Calculated properties

[scalar-relativistic r²SCAN] an isolated pair of neutral La and W atoms, lowest electronic state found, classical scattering by the repulsive part of the potential, by centre-of-mass energy (remark: not checked against measurements): momentum-transfer cross section (at 100 eV) = 5.48 Å², momentum-transfer cross section (at 300 eV) = 3.69 Å², momentum-transfer cross section (at 1000 eV) = 2.17 Å², momentum-transfer cross section (at 3000 eV) = 1.23 Å²
[scalar-relativistic r²SCAN] an isolated pair of neutral O and Si atoms, lowest electronic state found, classical scattering by the repulsive part of the potential, by centre-of-mass energy (remark: not checked against measurements): momentum-transfer cross section (at 100 eV) = 2.03 Å², momentum-transfer cross section (at 300 eV) = 1.06 Å², momentum-transfer cross section (at 1000 eV) = 0.442 Å², momentum-transfer cross section (at 3000 eV) = 0.174 Å²
[scalar-relativistic r²SCAN] isolated system of one neutral sodium atom and one neutral cadmium atom, lowest electronic state found, classical scattering by the repulsive part of the potential, by centre-of-mass energy (remark: not checked against measurements): momentum-transfer cross section (at 100 eV) = 3.59 Å², momentum-transfer cross section (at 300 eV) = 2.11 Å², momentum-transfer cross section (at 1000 eV) = 1.03 Å², momentum-transfer cross section (at 3000 eV) = 0.489 Å²
[scalar-relativistic CCSD(T)] isolated system of one neutral sodium atom and one neutral selenium atom, lowest electronic state found, classical scattering by the repulsive part of the potential, by centre-of-mass energy (remark: not checked against measurements): momentum-transfer cross section (at 100 eV) = 2.96 Å², momentum-transfer cross section (at 300 eV) = 1.74 Å², momentum-transfer cross section (at 1000 eV) = 0.859 Å², momentum-transfer cross section (at 3000 eV) = 0.390 Å²
[scalar-relativistic Hartree-Fock] isolated system of one neutral sodium atom and one neutral rhodium atom, lowest electronic state found, classical scattering by the repulsive part of the potential, by centre-of-mass energy (remark: not checked against measurements): momentum-transfer cross section (at 100 eV) = 3.41 Å², momentum-transfer cross section (at 300 eV) = 2.00 Å², momentum-transfer cross section (at 1000 eV) = 0.984 Å², momentum-transfer cross section (at 3000 eV) = 0.467 Å²
[scalar-relativistic PBE0] isolated system of one neutral scandium atom and one neutral krypton atom, lowest electronic state found, classical scattering by the repulsive part of the potential, by centre-of-mass energy (remark: not checked against measurements): momentum-transfer cross section (at 100 eV) = 4.34 Å², momentum-transfer cross section (at 300 eV) = 2.52 Å², momentum-transfer cross section (at 1000 eV) = 1.23 Å², momentum-transfer cross section (at 3000 eV) = 0.596 Å²
[scalar-relativistic LDA] homonuclear pair of neutral potassium atoms in isolation, lowest electronic state found, classical scattering by the repulsive part of the potential, by centre-of-mass energy (remark: not checked against measurements): momentum-transfer cross section (at 100 eV) = 3.74 Å², momentum-transfer cross section (at 300 eV) = 2.05 Å², momentum-transfer cross section (at 1000 eV) = 0.932 Å², momentum-transfer cross section (at 3000 eV) = 0.405 Å²
[scalar-relativistic LDA] isolated system of one neutral carbon atom and one neutral rhenium atom, lowest electronic state found, classical scattering by the repulsive part of the potential, by centre-of-mass energy (remark: not checked against measurements): momentum-transfer cross section (at 100 eV) = 2.54 Å², momentum-transfer cross section (at 300 eV) = 1.57 Å², momentum-transfer cross section (at 1000 eV) = 0.790 Å², momentum-transfer cross section (at 3000 eV) = 0.372 Å²
[scalar-relativistic CCSD(T)] isolated system of one neutral carbon atom and one neutral strontium atom, lowest electronic state found, classical scattering by the repulsive part of the potential, by centre-of-mass energy (remark: not checked against measurements): momentum-transfer cross section (at 100 eV) = 2.53 Å², momentum-transfer cross section (at 300 eV) = 1.45 Å², momentum-transfer cross section (at 1000 eV) = 0.655 Å², momentum-transfer cross section (at 3000 eV) = 0.280 Å²
[scalar-relativistic LDA] isolated system of one neutral lutetium atom and one neutral osmium atom, lowest electronic state found, classical scattering by the repulsive part of the potential, by centre-of-mass energy (remark: not checked against measurements): momentum-transfer cross section (at 100 eV) = 4.87 Å², momentum-transfer cross section (at 300 eV) = 3.39 Å², momentum-transfer cross section (at 1000 eV) = 2.09 Å², momentum-transfer cross section (at 3000 eV) = 1.25 Å²
[scalar-relativistic ωB97M-V] isolated system of one neutral neon atom and one neutral iron atom, lowest electronic state found, classical scattering by the repulsive part of the potential, by centre-of-mass energy (remark: not checked against measurements): momentum-transfer cross section (at 100 eV) = 2.54 Å², momentum-transfer cross section (at 300 eV) = 1.39 Å², momentum-transfer cross section (at 1000 eV) = 0.661 Å², momentum-transfer cross section (at 3000 eV) = 0.302 Å²
[scalar-relativistic Hartree-Fock] isolated system of one neutral bromine atom and one neutral bismuth atom, lowest electronic state found, classical scattering by the repulsive part of the potential, by centre-of-mass energy (remark: not checked against measurements): momentum-transfer cross section (at 100 eV) = 5.60 Å², momentum-transfer cross section (at 300 eV) = 3.52 Å², momentum-transfer cross section (at 1000 eV) = 1.99 Å², momentum-transfer cross section (at 3000 eV) = 1.08 Å²
[scalar-relativistic LDA] isolated system of one neutral cobalt atom and one neutral palladium atom, lowest electronic state found, classical scattering by the repulsive part of the potential, by centre-of-mass energy (remark: not checked against measurements): momentum-transfer cross section (at 100 eV) = 3.84 Å², momentum-transfer cross section (at 300 eV) = 2.45 Å², momentum-transfer cross section (at 1000 eV) = 1.38 Å², momentum-transfer cross section (at 3000 eV) = 0.755 Å²
[scalar-relativistic MP2] isolated system of one neutral palladium atom and one neutral tantalum atom, lowest electronic state found, classical scattering by the repulsive part of the potential, by centre-of-mass energy (remark: not checked against measurements; less sure, as one determinant describes the pair poorly): momentum-transfer cross section (at 100 eV) = 4.81 Å², momentum-transfer cross section (at 300 eV) = 3.25 Å², momentum-transfer cross section (at 1000 eV) = 1.95 Å², momentum-transfer cross section (at 3000 eV) = 1.11 Å²
[scalar-relativistic r²SCAN] isolated system of one neutral copper atom and one neutral rhenium atom, lowest electronic state found, classical scattering by the repulsive part of the potential, by centre-of-mass energy (remark: not checked against measurements): momentum-transfer cross section (at 100 eV) = 4.20 Å², momentum-transfer cross section (at 300 eV) = 2.73 Å², momentum-transfer cross section (at 1000 eV) = 1.59 Å², momentum-transfer cross section (at 3000 eV) = 0.901 Å²
[scalar-relativistic MP2] isolated system of one neutral molybdenum atom and one neutral lutetium atom, lowest electronic state found, classical scattering by the repulsive part of the potential, by centre-of-mass energy (remark: not checked against measurements; less sure, as one determinant describes the pair poorly; far from CCSD(T), as second order isn't enough): momentum-transfer cross section (at 100 eV) = 4.60 Å², momentum-transfer cross section (at 300 eV) = 3.11 Å², momentum-transfer cross section (at 1000 eV) = 1.85 Å², momentum-transfer cross section (at 3000 eV) = 1.04 Å²
[scalar-relativistic r²SCAN] isolated system of one neutral niobium atom and one neutral rhenium atom, lowest electronic state found, classical scattering by the repulsive part of the potential, by centre-of-mass energy (remark: not checked against measurements): momentum-transfer cross section (at 100 eV) = 4.66 Å², momentum-transfer cross section (at 300 eV) = 3.20 Å², momentum-transfer cross section (at 1000 eV) = 1.91 Å², momentum-transfer cross section (at 3000 eV) = 1.07 Å²
[scalar-relativistic LDA] isolated system of one neutral germanium atom and one neutral barium atom, lowest electronic state found, classical scattering by the repulsive part of the potential, by centre-of-mass energy (remark: not checked against measurements): momentum-transfer cross section (at 100 eV) = 5.03 Å², momentum-transfer cross section (at 300 eV) = 3.10 Å², momentum-transfer cross section (at 1000 eV) = 1.71 Å², momentum-transfer cross section (at 3000 eV) = 0.898 Å²
[scalar-relativistic r²SCAN] an isolated pair of neutral Si and Sb atoms, lowest electronic state found, classical scattering by the repulsive part of the potential, by centre-of-mass energy (remark: not checked against measurements; the basis may hold a barely bound electron too tightly): momentum-transfer cross section (at 3000 eV) = 0.591 Å²
[scalar-relativistic MP2] isolated system of one neutral boron atom and one neutral neon atom, lowest electronic state found, classical scattering by the repulsive part of the potential, by centre-of-mass energy (remark: not checked against measurements; less sure, as one determinant describes the pair poorly): momentum-transfer cross section (at 1000 eV) = 0.246 Å², momentum-transfer cross section (at 3000 eV) = 0.0793 Å²
[scalar-relativistic ωB97M-V] isolated system of one neutral technetium atom and one neutral cadmium atom, lowest electronic state found, classical scattering by the repulsive part of the potential, by centre-of-mass energy (remark: not checked against measurements): momentum-transfer cross section (at 100 eV) = 5.11 Å², momentum-transfer cross section (at 300 eV) = 3.21 Å², momentum-transfer cross section (at 1000 eV) = 1.84 Å², momentum-transfer cross section (at 3000 eV) = 1.01 Å²
[scalar-relativistic Hartree-Fock] an isolated pair of neutral Ar and Kr atoms, lowest electronic state found, classical scattering by the repulsive part of the potential, by centre-of-mass energy (remark: the same calculation in r2SCAN missed its lab check on noble gases' repulsion below 80 eV): momentum-transfer cross section (at 100 eV) = 4.55 Å², momentum-transfer cross section (at 300 eV) = 2.53 Å², momentum-transfer cross section (at 1000 eV) = 1.18 Å², momentum-transfer cross section (at 3000 eV) = 0.563 Å²
[scalar-relativistic MP2] isolated system of one neutral beryllium atom and one neutral lead atom, lowest electronic state found, classical scattering by the repulsive part of the potential, by centre-of-mass energy (remark: not checked against measurements): momentum-transfer cross section (at 100 eV) = 2.76 Å², momentum-transfer cross section (at 300 eV) = 1.54 Å², momentum-transfer cross section (at 1000 eV) = 0.700 Å²
[scalar-relativistic MP2] isolated system of one neutral antimony atom and one neutral platinum atom, lowest electronic state found, classical scattering by the repulsive part of the potential, by centre-of-mass energy (remark: not checked against measurements): momentum-transfer cross section (at 100 eV) = 5.68 Å², momentum-transfer cross section (at 300 eV) = 3.80 Å²